bare Ru(0001), reaction HfCpCl3 → C5H4Cl3Hf* + H* (by C-H scission; HfCpCl3 = trichloro(cyclopentadienyl)hafnium) at a full inhibitor layer of bis(dimethylamino)dimethylsilane (bound by SiMe2(NMe2)2 → SiC6H17N2* + ½ H2; 1.9 per nm²), 1.57 nm² cell, gas at 10 Pa | transition-state theory on rev-vdW-DF2//r2SCAN+rVV10 (remark: not checked against measurements; assumes that the H is carried off; the inhibitors move aside, over an unknown barrier; with estimated vibrations) | log10 of the site-normalised net rate (s⁻¹) at 150 °C, parallel reactions not considered -10.7 | log10 of the site-normalised net rate (s⁻¹) at 250 °C, parallel reactions not considered -9.0 | log10 of the site-normalised net rate (s⁻¹) at 350 °C, parallel reactions not considered -7.9
low-density a-InGaZnO₄ model with ρ = 5.53 g·cm⁻³, In atom (bonded to 6 O; 3.74 Å from the defect) at an O vacancy (charge +2; the missing O was bonded to 2 In and 2 Zn; nearest metals In at 2.0 Å, Zn at 2.5 Å, In at 2.6 Å, Zn at 3.1 Å and Zn at 3.3 Å) | HSE06 on r2SCAN geometries (remark: such values missed their lab check, which had only other elements; a learned potential made the glass; includes a lasting rearrangement of the glass) | ¹¹⁵In NMR quadrupolar coupling parameter C_Q 218 MHz
gas-phase DEA reaction GeHFCl₂ + e⁻ → GeFCl₂⁻ + H | ωB97M-V//ωB97X-D3(BJ) (remark: not checked against measurements) | thermochemical reaction threshold ΔE(0 K) -0.50 eV
clean Ir(111) surface, Cl atom (bonded to Mo, and to Ir of the surface; Cl-Mo 2.57 Å, Cl-surface Ir 2.38 Å; one of 2 alike) of intact adsorbed MoOCl4, coverage 0.98 per nm² | PBEsol ΔSCF on r2SCAN+rVV10 geometries (remark: its lab check passed, but had no case like this; partly dissociated, with a bond stretched by over 18%; at best metastable, as a reacted form is lower) | binding energy Eb of the chlorine 2p3/2 level with respect to the Fermi energy after calibration to one experimental line 198.16 eV
5-layer stack of WS2 in AbA BcB AbA BcB CaC stacking, sites lettered from the bottom, anions in capitals | rev-vdW-DF2 (remark: not checked against measurements) | VBM relative to the vacuum level above -5.436 eV | conduction band minimum relative to the top vacuum level -4.355 eV
polar Pca2₁ phase of HfO₂ with 3.12 cat.% Ca and 6.25 cat.% Nb, stress-free, one quasi-random Hf29Nb2CaO64 cell, single domain, axis 1 the long one and 3 along the polarization as counted from fluorite | HSE06 (remark: not checked against measurements) | piezoelectric coefficient e33 -1.28 C/m2 | piezoelectric coefficient e31 -2.11 C/m2 | piezoelectric coefficient e32 -1.49 C/m2 | piezoelectric coefficient e15 -0.32 C/m2 | piezoelectric coefficient e24 0.61 C/m2
a-InGaO (In:Ga = 1:5), In atom (neighbours O at 2.08, 2.09, 2.10, 2.31, 2.44 and 2.61 Å; nearest metal Ga at 3.11 Å; 6.82 Å from the defect) at an O vacancy holding one H (charge 0; as H on metal; the missing O was bonded to 3 Ga; nearest metals Ga at 1.6 Å, Ga at 1.9 Å, Ga at 2.3 Å, Ga at 3.4 Å and Ga at 3.6 Å) | r²SCAN (remark: not checked against measurements; a learned potential made the glass; this method's Ga and In couplings were 30 to 70% too small in two measured radicals; the isotropic part lacks core polarization; this form is never the stable one in HSE06) | isotropic part of the ¹¹⁵In hyperfine tensor 74.2 MHz | A_min(¹¹⁵In) (hyperfine principal value of smallest magnitude) 72.3 MHz | ¹¹⁵In hyperfine coupling tensor principal component (intermediate in magnitude) 72.7 MHz | principal ¹¹⁵In hyperfine coupling constant of greatest magnitude 77.5 MHz
polar orthorhombic (Pca21) HfO2 with Al on 3.12% of the cation sites, Gd on 3.12% of the cation sites and compensating vacancies on 1.56% of the O sites, stress-free, one quasi-random Hf30AlGdO63 cell | r2SCAN+rVV10 | effective coordination number (ECN) of O 3.3 | mean bond distance of O to its bonded neighbours 2.119 Å
gas-phase reaction Al(C2H5)2(acac) → Al(CH3C(O)CHC(CH2)O)(C2H5) + C2H6, acac: acetylacetonate | optB88-vdW//PBE0-D3(BJ) (remark: not checked against measurements) | molar enthalpy of reaction at 298 K 90.4 kJ mol⁻¹
freestanding HfO₂ membrane with (010) faces and 6 cation layers, derived from the monoclinic P21/c polymorph, at -3% biaxial strain, bare | r2SCAN+rVV10 (remark: not checked against measurements; the k-mesh can miss a band edge) | energy from the valence band maximum to the vacuum level (average of both surfaces) 8.54 eV | electron affinity χ (two-surface average) 4.19 eV | calculated electronic band gap (counting any surface states) 4.35 eV
B2_ad → 2 B_ad on Mo(321) | harmonic transition-state theory on RPBE//rev-vdW-DF2 | log10 of the rate constant of the forward reaction in s⁻¹ at 200 °C 2.1 | log10 of the rate constant of the forward reaction in s⁻¹ at 300 °C 4.0 | log10 of the rate constant of the forward reaction in s⁻¹ at 400 °C 5.4 | log10 of the reverse rate constant in s⁻¹ at 300 °C, per site at unit coverages 5.6
acetone adsorbed on Si(100)-(2×1), with one OH and one H on each dimer, and every OH on the same side of the row, coverage 0.85 per nm², reacted: C3H7O (with H from the surface, on Si) | HSE06-D3//r2SCAN+rVV10 (remark: not checked against measurements; other products may be lower) | adsorption energy of the reacted state relative to the gas-phase molecule (negative if exothermic) -1.72 eV